{"compound": "Ca5In2Sb6", "space_group": "Pbam, orthorhombic", "lab value": "density 4.9 g/cm³ (theoretical density from unit cell)", "method": "r²SCAN", "density ρ [g/cc]": 4.83, "energy relative to competing phases [meV per atom]": -22, "cohesive energy Ec [eV per atom]": 3.28}
{"compound": "MgNi3Rh3P4", "space_group": "P-6m2, hexagonal", "method": "PBEsol", "density ρ [g/cc]": 7.59, "energy relative to competing phases [meV per atom]": 21, "DOS at the Fermi level [per eV per atom]": 0.41}
{"compound": "YRhIn5", "space_group": "P4/mmm, tetragonal", "method": "r²SCAN", "density ρ [g/cc]": 7.97, "energy relative to competing phases [meV per atom]": -23, "cohesive energy Ec [eV per atom]": 3.62, "DOS at the Fermi level [per eV per atom]": 0.30}
{"compound": "ScZrMnNi3", "space_group": "R3m, rhombohedral", "method": "r²SCAN", "density ρ [g/cc]": 7.13, "energy relative to competing phases [meV per atom]": 16, "cohesive energy Ec [eV per atom]": 4.87, "DOS at the Fermi level [per eV per atom]": 0.76}
{"compound": "Sc3GaO6", "space_group": "Ia-3, cubic", "method": "r²SCAN", "density ρ [g/cc]": 4.38, "energy relative to competing phases [meV per atom]": 45, "cohesive energy Ec [eV per atom]": 6.57}
{"compound": "Rb2SiAs2", "space_group": "Ibam, orthorhombic", "method": "r²SCAN", "density ρ [g/cc]": 3.57, "energy relative to competing phases [meV per atom]": -96, "cohesive energy Ec [eV per atom]": 2.96}
{"compound": "AsSe2S", "space_group": "P1, triclinic", "method": "vdW-DF-cx", "density ρ [g/cc]": 4.21, "energy relative to competing phases [meV per atom]": 92}
{"compound": "CuIn31Te16S32", "space_group": "Cm", "system": "no spin", "method": "r²SCAN+rVV10", "density ρ [g/cc]": 4.52, "cohesive energy Ec [eV per atom]": 3.39}
{"compound": "Mg2ZnSe2S", "space_group": "Cc, monoclinic", "method": "r²SCAN+rVV10", "density ρ [g/cc]": 3.57, "energy relative to competing phases [meV per atom]": 56, "cohesive energy Ec [eV per atom]": 3.58}
{"compound": "LaMn2Si2", "space_group": "I4/mmm", "method": "PBEsol", "density ρ [g/cc]": 6.14, "energy relative to competing phases [meV per atom]": 22, "DOS at the Fermi level [per eV per atom]": 0.65}
{"compound": "Ba7LuTa16O48", "space_group": "Cm", "method": "B3LYP", "density ρ [g/cc]": 7.05, "energy relative to competing phases [meV per atom]": 36}
{"compound": "Sc23MoSe24S24", "space_group": "P1, triclinic", "method": "HSEsol", "density ρ [g/cc]": 4.34, "energy relative to competing phases [meV per atom]": 86}
{"compound": "NaSbTe2", "space_group": "R-3m, rhombohedral", "lab value": "NaSbTe2 (cubic, Fm-3m): density 5.24 g/cm³ (calculated from lattice parameters; quenched, metastable)", "method": "r²SCAN+rVV10", "density ρ [g/cc]": 5.36, "energy relative to competing phases [meV per atom]": -30, "cohesive energy Ec [eV per atom]": 2.77}
{"compound": "LaIn3S6", "space_group": "P21/m, monoclinic", "lab value": "LaIn3S6 (orthorhombic, Pbam): density 4.1 g/cm³ (directly measured density)", "method": "r²SCAN", "density ρ [g/cc]": 4.96, "energy relative to competing phases [meV per atom]": 31, "cohesive energy Ec [eV per atom]": 4.07}
{"compound": "TcGaGe", "space_group": "I4/mmm, tetragonal", "method": "r²SCAN", "density ρ [g/cc]": 8.33, "energy relative to competing phases [meV per atom]": 161, "cohesive energy Ec [eV per atom]": 4.42, "DOS at the Fermi level [per eV per atom]": 0.48}
{"compound": "zirconium tin carbide MAX phase", "lab value": "density 7.16 g/cm³ (211 MAX phase, theoretical density from lattice parameters)", "method": "r²SCAN+rVV10", "density ρ [g/cc]": 7.25, "cohesive energy Ec [eV per atom]": 6.70, "DOS at the Fermi level [per eV per atom]": 0.389}